Calculated properties

Q: What does binary-encounter-Bethe (BEB) theory on G0W0 levels//ωB97X-D3(BJ) give for gaseous LaF2 (name: lanthanum difluoride) (remark: not checked against measurements)?
A: The total electron-impact ionization cross section at 50 eV is 7.89 Å², the total electron-impact ionization cross section at 70 eV is 8.36 Å², the total electron-impact ionization cross section at 100 eV is 8.26 Å², the total electron-impact ionization cross section at 200 eV is 6.85 Å², the total electron-impact ionization cross section at 500 eV is 4.22 Å² and the total electron-impact ionization cross section at 1000 eV is 2.61 Å².

Task: estimate the binary-encounter-Bethe (BEB) theory on G0W0 levels//ωB97X-D3(BJ) result for gaseous GaH2(AsH3) (name: (arsine)dihydridogallium) (remark: not checked against measurements).
Answer: total electron-impact ionization cross section at 50 eV 9.94 Å², total electron-impact ionization cross section at 70 eV 9.97 Å², total electron-impact ionization cross section at 100 eV 9.30 Å², total electron-impact ionization cross section at 200 eV 7.12 Å², total electron-impact ionization cross section at 500 eV 4.22 Å² and total electron-impact ionization cross section at 1000 eV 2.62 Å²

Task: estimate the binary-encounter-Bethe (BEB) theory on G0W0 levels//ωB97X-D3(BJ) result for gaseous Rh(PMe3) (name: (trimethylphosphine)rhodium) (remark: not checked against measurements).
Answer: total electron-impact ionization cross section at 50 eV 22.9 Å², total electron-impact ionization cross section at 70 eV 23.5 Å², total electron-impact ionization cross section at 100 eV 22.4 Å², total electron-impact ionization cross section at 200 eV 17.4 Å², total electron-impact ionization cross section at 500 eV 10.1 Å² and total electron-impact ionization cross section at 1000 eV 6.08 Å²

Q: What does binary-encounter-Bethe (BEB) theory on G0W0 levels//ωB97X-D3(BJ) give for gaseous Al(OAc)2 (name: bis(acetato)aluminium) (remark: not checked against measurements)?
A: The total electron-impact ionization cross section at 50 eV is 16.3 Å², the total electron-impact ionization cross section at 70 eV is 17.8 Å², the total electron-impact ionization cross section at 100 eV is 17.8 Å², the total electron-impact ionization cross section at 200 eV is 14.7 Å², the total electron-impact ionization cross section at 500 eV is 8.96 Å² and the total electron-impact ionization cross section at 1000 eV is 5.51 Å².

Q: What does binary-encounter-Bethe (BEB) theory on G0W0 levels//ωB97X-D3(BJ) give for gaseous TiF(NH3) (name: amminefluorotitanium) (remark: not checked against measurements; a ground state's spin is unsure)?
A: The total electron-impact ionization cross section at 50 eV is 9.52 Å², the total electron-impact ionization cross section at 70 eV is 10.1 Å², the total electron-impact ionization cross section at 100 eV is 9.92 Å², the total electron-impact ionization cross section at 200 eV is 8.20 Å², the total electron-impact ionization cross section at 500 eV is 5.03 Å² and the total electron-impact ionization cross section at 1000 eV is 3.10 Å².

Q: What does binary-encounter-Bethe (BEB) theory on G0W0 levels//ωB97X-D3(BJ) give for gaseous Pt(acac) (name: (acetylacetonato)platinum) (remark: not checked against measurements)?
A: The total electron-impact ionization cross section at 50 eV is 23.1 Å², the total electron-impact ionization cross section at 70 eV is 24.4 Å², the total electron-impact ionization cross section at 100 eV is 23.9 Å², the total electron-impact ionization cross section at 200 eV is 19.3 Å², the total electron-impact ionization cross section at 500 eV is 11.5 Å² and the total electron-impact ionization cross section at 1000 eV is 7.04 Å².

Q: What does binary-encounter-Bethe (BEB) theory on G0W0 levels//ωB97X-D3(BJ) give for gaseous Hf(OtBu)2 (name: bis(tert-butoxo)hafnium) (remark: not checked against measurements)?
A: The total electron-impact ionization cross section at 50 eV is 31.1 Å², the total electron-impact ionization cross section at 70 eV is 32.6 Å², the total electron-impact ionization cross section at 100 eV is 31.5 Å², the total electron-impact ionization cross section at 200 eV is 24.9 Å², the total electron-impact ionization cross section at 500 eV is 14.6 Å² and the total electron-impact ionization cross section at 1000 eV is 8.84 Å².

Task: estimate the binary-encounter-Bethe (BEB) theory on G0W0 levels//ωB97X-D3(BJ) result for gaseous Cu(CO)3 (name: tricarbonylcopper) (remark: not checked against measurements).
Answer: total electron-impact ionization cross section at 50 eV 11.1 Å², total electron-impact ionization cross section at 70 eV 12.4 Å², total electron-impact ionization cross section at 100 eV 12.8 Å², total electron-impact ionization cross section at 200 eV 11.4 Å², total electron-impact ionization cross section at 500 eV 7.53 Å² and total electron-impact ionization cross section at 1000 eV 4.84 Å²

Task: estimate the binary-encounter-Bethe (BEB) theory on G0W0 levels//ωB97X-D3(BJ) result for gaseous Si(vinyl)3 (name: trivinylsilicon) (remark: not checked against measurements).
Answer: total electron-impact ionization cross section at 50 eV 19.1 Å², total electron-impact ionization cross section at 70 eV 19.7 Å², total electron-impact ionization cross section at 100 eV 18.8 Å², total electron-impact ionization cross section at 200 eV 14.4 Å², total electron-impact ionization cross section at 500 eV 8.27 Å² and total electron-impact ionization cross section at 1000 eV 4.96 Å²

Q: What does binary-encounter-Bethe (BEB) theory on G0W0 levels//ωB97X-D3(BJ) give for gaseous IrCp(CO)(PMe3) (name: carbonyl(cyclopentadienyl)(trimethylphosphine)iridium) (remark: not checked against measurements)?
A: The total electron-impact ionization cross section at 50 eV is 35.9 Å², the total electron-impact ionization cross section at 70 eV is 37.4 Å², the total electron-impact ionization cross section at 100 eV is 36.0 Å², the total electron-impact ionization cross section at 200 eV is 28.3 Å², the total electron-impact ionization cross section at 500 eV is 16.5 Å² and the total electron-impact ionization cross section at 1000 eV is 9.97 Å².

Q: What does binary-encounter-Bethe (BEB) theory on G0W0 levels//ωB97X-D3(BJ) give for gaseous OsH2 (name: osmium dihydride) (remark: not checked against measurements)?
A: The total electron-impact ionization cross section at 50 eV is 8.78 Å², the total electron-impact ionization cross section at 70 eV is 8.83 Å², the total electron-impact ionization cross section at 100 eV is 8.34 Å², the total electron-impact ionization cross section at 200 eV is 6.43 Å², the total electron-impact ionization cross section at 500 eV is 3.72 Å² and the total electron-impact ionization cross section at 1000 eV is 2.24 Å².

Q: What does binary-encounter-Bethe (BEB) theory on G0W0 levels//ωB97X-D3(BJ) give for gaseous TiCl2(NH3) (name: amminedichlorotitanium) (remark: not checked against measurements)?
A: The total electron-impact ionization cross section at 50 eV is 14.3 Å², the total electron-impact ionization cross section at 70 eV is 14.8 Å², the total electron-impact ionization cross section at 100 eV is 14.3 Å², the total electron-impact ionization cross section at 200 eV is 11.2 Å², the total electron-impact ionization cross section at 500 eV is 6.52 Å² and the total electron-impact ionization cross section at 1000 eV is 3.94 Å².

Q: What does binary-encounter-Bethe (BEB) theory on G0W0 levels//ωB97X-D3(BJ) give for gaseous Ru(CO)2(PH3) (name: dicarbonyl(phosphine)ruthenium) (remark: not checked against measurements)?
A: The total electron-impact ionization cross section at 50 eV is 17.9 Å², the total electron-impact ionization cross section at 70 eV is 18.8 Å², the total electron-impact ionization cross section at 100 eV is 18.4 Å², the total electron-impact ionization cross section at 200 eV is 14.8 Å², the total electron-impact ionization cross section at 500 eV is 8.79 Å² and the total electron-impact ionization cross section at 1000 eV is 5.36 Å².

Task: estimate the binary-encounter-Bethe (BEB) theory on G0W0 levels//ωB97X-D3(BJ) result for gaseous MgCp (name: (cyclopentadienyl)magnesium) (remark: not checked against measurements).
Answer: total electron-impact ionization cross section at 50 eV 15.1 Å², total electron-impact ionization cross section at 70 eV 15.4 Å², total electron-impact ionization cross section at 100 eV 14.5 Å², total electron-impact ionization cross section at 200 eV 11.0 Å², total electron-impact ionization cross section at 500 eV 6.27 Å² and total electron-impact ionization cross section at 1000 eV 3.76 Å²

Task: estimate the binary-encounter-Bethe (BEB) theory on G0W0 levels//ωB97X-D3(BJ) result for gaseous TiCp(NH2) (name: amido(cyclopentadienyl)titanium) (remark: not checked against measurements).
Answer: total electron-impact ionization cross section at 50 eV 19.0 Å², total electron-impact ionization cross section at 70 eV 19.8 Å², total electron-impact ionization cross section at 100 eV 19.2 Å², total electron-impact ionization cross section at 200 eV 15.2 Å², total electron-impact ionization cross section at 500 eV 8.96 Å² and total electron-impact ionization cross section at 1000 eV 5.43 Å²

Task: estimate the binary-encounter-Bethe (BEB) theory on G0W0 levels//ωB97X-D3(BJ) result for gaseous GeCl(NMe2)2 (name: chlorobis(dimethylamido)germanium) (remark: not checked against measurements).
Answer: total electron-impact ionization cross section at 50 eV 23.4 Å², total electron-impact ionization cross section at 70 eV 24.4 Å², total electron-impact ionization cross section at 100 eV 23.5 Å², total electron-impact ionization cross section at 200 eV 18.3 Å², total electron-impact ionization cross section at 500 eV 10.6 Å² and total electron-impact ionization cross section at 1000 eV 6.35 Å²